DFT results

With r2SCAN ΔSCF, we obtain for a vacancy of N in h-BN (space group P63/mmc) (at the measured lattice, charge -1, atom: N with 3 B at 1.43 to 1.48 Å, 2.5 Å from the defect) (remark: such values missed their lab check) a N 1s BE shift vs. pristine crystal of -1.32 eV, an initial-state N 1s binding-energy shift with respect to the pristine crystal of -1.11 eV and a core-hole screening component of the nitrogen 1s XPS chemical shift vs. the defect-free crystal of -0.21 eV.
Calculations on the gas-phase dissociation SnMeF2⁻ → SnF2⁻ + CH3 with ωB97M-V//ωB97X-D3(BJ) (remark: not checked against measurements) yield a ΔE_diss(0 K) of 2.56 eV.
With GGA-PBEsol, we obtain for an isolated 0.49 nm thick (11-20) slab of Co (space group P6_3/mmc) (4-atomic-layer-thick film) (remark: not checked against measurements) a per-atom excess energy E_exc vs. bulk (0 K) of 0.782 eV atom⁻¹ and an energy relative to bulk, normalised to the nominal surface area (T = 0 K) of 2.98 J m⁻².
Calculations on an isolated 0.21 nm thick (100) slab of TiN (space group Fm-3m) (1 monolayer, 300 K, transport along [001]) with r²SCAN (remark: not checked against measurements; magnetic here, unlike the bulk, perhaps spuriously; another spin state competes) yield a width-normalized ballistic conductance at ΔEF = -0.2 eV of 1.48 G₀/nm, a width-normalized ballistic conductance at ΔEF = -0.1 eV of 1.32 G₀/nm, a width-normalized ballistic conductance at ΔEF = +0.1 eV of 0.767 G₀/nm and a width-normalized ballistic conductance at ΔEF = +0.2 eV of 0.807 G₀/nm.
Calculations on a Zn atom (bonded to 4 O; 3.38 Å from the defect) at interstitial H (charge -1; as a hydroxyl; nearest metals In at 2.5 Å, In at 2.5 Å, In at 2.6 Å, Zn at 2.9 Å and Ga at 3.1 Å) in amorphous InGaZnO4 with LAK on r2SCAN geometries (remark: such values missed their lab check; a learned potential made the glass; metals trap two of the electrons, and in HSE06 such forms are almost never as stable as charge +1; includes a lasting rearrangement of the glass) yield a zinc-67 quadrupolar coupling C_Q of 15.9 MHz.
With PBE0-D3(BJ) on r2SCAN+rVV10 geometries, we obtain for the reaction P=O + H2O → P(OH)-OH of one molecule with one P=O bond in borophosphosilicate glass with three B and two P to 14 Si (modelled as Si28B6P4O75) (at one 1.45 Å bond picked as typical, with the attacked P bonded to O at 1.45, O at 1.57, O at 1.57 and O at 1.58 Å, and the double bond's O to P at 1.45 Å, the 1st of 2 such) (remark: barely checked against measurements; the glass is a bond-switching model; probably about 0.2 eV too low, to judge by coupled cluster on molecules) a barrier height ΔE‡ relative to the infinitely separated molecule and glass of 1.03 eV.
With HSE06 ΔSCF on r2SCAN geometries, we obtain for an In atom (neighbours O at 2.03, 2.05, 2.13, 2.42, 2.47 and 2.49 Å; nearest metal Zn at 3.19 Å) in In-Ga-Zn oxide (amorphous, 1:3:6 metal atomic ratio) (non-defective cell, melt-quench realization 4) (remark: not checked against measurements; a learned potential made the glass) an In 3d core-level shift (CLS) from the mean In binding energy in the pristine film of 0.24 eV.
Experimentally, Si (Fd-3m) has a defect level above the valence band of 0.26 eV (for Tl, acceptor, thermal activation energy) and a defect level above the valence band of 260 meV, or 0.26 eV (for Tl, acceptor, substitutional). With DD-RSH-CAM, we obtain for thallium on a lattice site in Si (remark: spin-orbit coupling matters here, and is left out; may be too deep; a charge may not be stable; this method missed its lab check) a (0/-1) thermodynamic transition level above the valence band edge of 0.45 eV and a (0/-1) thermodynamic transition level below the conduction band edge of 0.64 eV.
With r²SCAN, we obtain for an O atom (bonded to 1 In and 2 Ga at 1.82 to 2.25 Å) in amorphous In-Ga-Zn oxide (In:Ga:Zn = 2:2:1) (defect-free, quenched sample 7) (remark: such values missed their lab check; a learned potential made the glass) a nuclear quadrupole coupling constant C_Q of ¹⁷O of 4.44 MHz and an asymmetry parameter of the nuclear quadrupole interaction of 0.77.
Calculations on the reaction O-H* + (O)2Si(OEt)2* → (O)3Si(OEt)* + EtOH (later ligand exchange; following O-H* + Si(OEt)4 → O-Si(OEt)3* + EtOH and then O-H* + O-Si(OEt)3* → (O)2Si(OEt)2* + EtOH; the grafted Si is bonded to two O of the surface) on amorphous SiO2 surface with an OH density of 4.1 nm⁻² (lateral cell area of 1.45 nm²) with transition-state theory on r2SCAN+rVV10 (remark: this method missed its lab check on barriers; may be largely strain; one patch of a glass that a learned potential made) yield a base-10 logarithm of the barrier-crossing rate constant in s⁻¹ at 100 °C of -11.5, a base-10 logarithm of the barrier-crossing rate constant in s⁻¹ at 200 °C of -6.4, a base-10 logarithm of the barrier-crossing rate constant in s⁻¹ at 300 °C of -3.1 and a base-10 logarithm of the barrier-crossing rate constant in s⁻¹ at 400 °C of -0.8.
Calculations on the reaction Mo((CH3)3CN)2Cl2* + O* → Mo(CH3C(CH2)(CH3)N)((CH3)3CN)Cl2* + OH* on Mo(110) with harmonic transition-state theory on optB88-vdW//rev-vdW-DF2 (remark: the same calculation in rev-vdW-DF2 missed its lab check on barriers) yield a log10 of the forward rate constant in site⁻¹ s⁻¹ at 200 °C and unit coverages of -2.5, a log10 of the forward rate constant in site⁻¹ s⁻¹ at 300 °C and unit coverages of 0.0, a log10 of the forward rate constant in site⁻¹ s⁻¹ at 400 °C and unit coverages of 1.8 and a lg(k_rev/s⁻¹) at 300 °C, site-normalised, unit coverages of 5.4.
With r²SCAN, we obtain for GaN (P63mc) with Si on 2.78% of the N sites (1.2×10²¹ cm⁻³) (periodic array of neutral dopants, at the undoped r2SCAN lattice, no spin-orbit coupling) (remark: not checked against measurements) a M_tot per dopant of 1 Bohr magnetons, a Si local moment of 0.18 Bohr magnetons and a magnetic moment on the neighbours of Si of 0.15 Bohr magnetons.
Calculations on Hf0.5Zr0.5O2 in the antipolar Pbca structure with a cation-site Ti doping level of 6.25% (in-plane cell vectors of the polar phase's (001) plane scaled by -2% biaxial strain, own orientation of lowest energy, one special quasi-random Hf15Zr15Ti2O64 cell) with LDA (remark: not checked against measurements) yield a relative energy with respect to the ferroelectric Pca2_1 film of -42.7 meV per formula unit.
Calculations on the transition state in the aqueous cleavage of the Zn-O bond of Zn(OH)(H2O)2-OSn(OH)3 (a cluster model of an oxide of In, Ga, Zn or Sn, such as IGZO or ITO) by OH⁻ (3 further explicit waters, etchant at 1 mol/L, hydrolysis; at this point: Zn-O breaks) with B3LYP-D4/C-PCM yield a zinc–oxygen separation along the bond to the leaving group of 2.622 angstrom and an absolute value of the imaginary frequency of 66 cm-1.
Calculations on an O atom (neighbours Zn at 1.95 Å (which has 4 O), Zn at 2.01 Å (4 O), In at 2.04 Å (4 O), Zn at 2.34 Å (5 O); 3.06 Å from the defect) at an O vacancy (charge 0; the missing O was bonded to 3 In and 1 Zn; nearest metals Zn at 1.7 Å, In at 2.1 Å, In at 2.1 Å, In at 2.6 Å and In at 3.5 Å) in In-Ga-Zn oxide (amorphous, 2:1:1 metal atomic ratio) (broadening width 1 eV, energies corrected to reproduce the experimental peak in ZnO) with r2SCAN with half a core hole (remark: such values missed their lab check; a learned potential made the glass) yield an O K-edge absorption threshold (taken at a cross-section of 0.25 Mb) of 531.20 eV, an O K-edge XAS centroid (528–548 eV) of 538.43 eV, an O K-edge XAS peak position (1st of 3 peaks) of 534.6 eV, an O K-edge NEXAFS peak energy (2nd peak out of 3) of 537.3 eV and a photon energy at the 3rd of 3 O K-edge absorption maxima of 539.9 eV.
With harmonic transition-state theory on r2SCAN+rVV10//rev-vdW-DF2, we obtain for the reaction AlBr2Cl* → AlBrCl* + Br* on Al-terminated γ-TiAl(110) (remark: the same calculation in rev-vdW-DF2 missed its lab check on barriers; the slab's lower magnetic state isn't used) a log10 of the rate constant of the forward reaction in s⁻¹ at 200 °C of 11.0, a log10 of the rate constant of the forward reaction in s⁻¹ at 300 °C of 11.3, a log10 of the rate constant of the forward reaction in s⁻¹ at 400 °C of 11.4, a lg(k_rev/s⁻¹) at 300 °C, site-normalised, unit coverages of 11.7 and a common logarithm of the reaction probability per molecule striking the surface from the gas at 300 °C of 0.0.